DFT results

- interface between Fe$_2$P and ZnO(0001): r2SCAN interface energy 1.21 J/m²
- Yb3Si5 on InAs(001): r2SCAN interface energy 0.30 J/m²
- V on Ga2AsSb(110): r2SCAN interface energy 0.57 J/m²
- interface between GdB$_2$ and GaN(000$\bar{1}$): r2SCAN interface energy -0.01 J/m²
- interface between TaN and BeTe(001): r2SCAN interface energy 0.11 J/m²
- interface between Fe$_2$P and 3C-SiC(100): r2SCAN interface energy 1.68 J/m²
- interface between Co and CdTe(001): r2SCAN interface energy 1.47 J/m²
- interface between Co$_2$Si and Si(111): r2SCAN interface energy 0.08 J/m²
- interface between MoN and GaP(100): r2SCAN interface energy 0.87 J/m²
- interface between La$_2$Sn$_5$ and InGaP$_2$(001): r2SCAN interface energy -0.36 J/m²
- interface between Yb and ZnSe(001): r2SCAN interface energy -3.51 J/m²
- interface between Fe and diamond(110): r2SCAN interface energy 4.29 J/m²
- interface between Er and AlN(0001): r2SCAN interface energy 0.06 J/m²
- interface between NbN and AlGaSb$_2$(001): r2SCAN interface energy 0.99 J/m²
- LuSi on GaN(000-1): r2SCAN interface energy 0.37 J/m²
- interface between CuSe$_2$ and Ge(111): r2SCAN interface energy 0.01 J/m²
- interface between Ni$_2$In and 4H-SiC(000$\bar{1}$): r2SCAN interface energy 0.85 J/m²
- interface between CuSe$_2$ and 3C-SiC(100): r2SCAN interface energy 0.61 J/m²
- Lu3Si5 on GaN(0001): r2SCAN interface energy 0.32 J/m²
- CuTe on c-BN(110): r2SCAN interface energy 3.30 J/m²
- interface between MnSi and 4H-SiC(000$\bar{1}$): r2SCAN interface energy 2.27 J/m²
- interface between Nb$_2$Se$_3$ and InGaAs$_2$(001): r2SCAN interface energy 0.45 J/m²
- interface between TiCo$_3$ and 4H-SiC(0001): r2SCAN interface energy 1.11 J/m²
- interface between VNi$_3$ and α-Ga$_2$O$_3$(0001): r2SCAN interface energy 1.76 J/m²